Simulation summary

ordered Mg0.375Zn0.5Cd0.125S0.25Se0.25Te0.5 (P1); HSE; crystal density: 4.534 g/cm^3; mean NN distance: 2.507 Å; a: 5.990 Å; b lattice parameter: 5.990 Å; c-axis length: 12.04 Å; mean nearest-neighbour (NN) distance of cadmium for a coordination number of 4: 2.707 Å